DFT results

1. Ca₂Fe₂N₃ (#12): GGA-PBEsol formation energy -0.70 eV/atom
2. VCrMnGe (#216): r²SCAN (remark: doubtful) formation energy -0.16 eV/atom
3. Sc₂MnCuIn₄ (#38): r²SCAN (remark: doubtful: it includes the strain energy of another functional's geometry) formation energy -0.29 eV/atom
4. ordered Hf₀.₅Zr₀.₂₅Ti₀.₂₅Se₂ (#12): rev-vdW-DF2 formation energy -1.28 eV/atom
5. WZnGa2 (I-4m2): GGA-PBEsol formation energy 0.02 eV/atom
6. rutile-type RuO₂: r2SCAN+rVV10 (remark: doubtful: it includes the strain energy of another functional's geometry) formation energy -1.25 eV/atom; vs lab value: formation enthalpy = -72.8 kcal/mol (298 K)
7. SrCr2NiF8 (Cmmm): r²SCAN (remark: doubtful: it includes the strain energy of another functional's geometry) formation energy -2.87 eV/atom
8. La₂Cr₂C₃ (#12): SCAN (remark: doubtful: it includes the strain energy of another functional's geometry) formation energy -0.28 eV/atom
9. VNbCN (#12): r²SCAN formation energy -0.93 eV/atom
10. ordered ZnSi₀.₂₅Ge₀.₇₅As₂ (#5): mBEEF (remark: doubtful: it includes the strain energy of another functional's geometry) formation energy -0.18 eV/atom
11. Ba₂IrRhSb₂F₂ (#115): GGA-PBEsol formation energy -1.80 eV/atom
12. ordered In₀.₅Ga₀.₅As₀.₇₅Sb₀.₂₅ (#8): GGA-PBEsol formation energy -0.15 eV/atom
13. Co₃InSn₂ (#99): SCAN+rVV10 (remark: doubtful: it includes the strain energy of another functional's geometry) formation energy 0.15 eV/atom
14. Sc₂MnCuGa₄ (#38): GGA-PBEsol formation energy -0.45 eV/atom
15. GeSeTe (Immm): HSE06+D3(BJ) formation energy -0.10 eV/atom
16. ordered LiAl₀.₅Ga₀.₅Te₂ (#7): PET-OMat-S (machine-learned potential) formation energy -0.68 eV/atom
17. Co₅Pb (#65): GGA-PBEsol formation energy 0.28 eV/atom
18. Ba2Sr2Zn (I4/mmm): GGA-PBEsol formation energy -0.06 eV/atom
19. ordered Nb₀.₅Ta₀.₅CrC₂ (#166): GGA-PBEsol formation energy -0.23 eV/atom
20. BaZnBiSb (#139): PET-OMat-S (machine-learned potential) formation energy -0.56 eV/atom
21. Hf4ZrCo5 (P4/mmm): GGA-PBEsol formation energy -0.39 eV/atom
22. Ga2Al4P5As (Cm): PET-MAD-S 1.6 (machine-learned potential) formation energy -0.64 eV/atom
23. La₃RuSn (#69): PET-OMat-S (machine-learned potential) formation energy -0.45 eV/atom
24. Mo4Pd5Pt3 (C2): SOGGA formation energy -0.26 eV/atom